[DFT-r2SCAN] wurtzite-type AlN with erbium substituted on 8.33% of the cation sites, zero pressure, one Al₄₄Er₄N₄₈ SQS, single-domain state (remark: not checked against measurements): elastic stiffness C11 = 361 GPa, elastic stiffness C12 = 138 GPa, elastic stiffness C13 = 114 GPa, elastic stiffness C33 = 330 GPa, elastic stiffness C44 = 111 GPa
[DFT-HSE06] O vacancy with added N near the amorphous SiO₂/amorphous InGaZnO₄ interface (model 2), at a depth of 1.3 Å in amorphous InGaZnO₄ from interface 2 (remark: one site in one model; the passivant doesn't stay bonded at the defect): total spin magnetisation in charge state +4 = 1 Bohr magnetons, nearest-neighbor distance of the N atom, to O, charge state +4 = 1.143 Å, intrinsic atomic orbital (IAO) partial charge of N in charge state +4 = 0.17 e, maximum on-site spin moment from Hirshfeld partitioning, on N, charge state +4 = 0.52 Bohr magnetons
[DFT-r2SCAN] amorphous ternary oxide containing gallium and zinc in a mole ratio of 2 to 1, Ga atom (neighbours O at 1.82, 1.83, 1.83 and 1.85 Å; nearest metal Zn at 3.03 Å; 4.66 Å from the defect) at an O vacancy holding one H (charge 0; as H on metal; the missing O was bonded to 3 Ga; nearest metals Ga at 1.7 Å, Ga at 1.7 Å, Ga at 2.0 Å, Ga at 3.3 Å and Zn at 3.4 Å) (remark: not checked against measurements; a learned potential made the glass; this method's Ga and In couplings were 30 to 70% too small in two measured radicals; the isotropic part lacks core polarization; this form is never the stable one in HSE06): ⁶⁹Ga Fermi-contact hyperfine constant = 44.5 MHz, smallest-magnitude principal component of the ⁶⁹Ga HFC tensor = 42.5 MHz, ⁶⁹Ga hyperfine coupling Ayy (intermediate-magnitude principal value) = 42.9 MHz, ⁶⁹Ga HFC tensor principal value of greatest magnitude = 48.0 MHz
[r2SCAN+rVV10] Si(111), with one F on each top Si atom, etch step (*Si)3SiF + Cl(g) → (*Si)2SiClF + *Si• (Cl• breaking the Si-Si back bond), 1.15 nm² cell (remark: without the halogen atom's spin-orbit coupling): reaction ZPE change, ΔZPE_rxn (product minus separated reactants) = 0.02 eV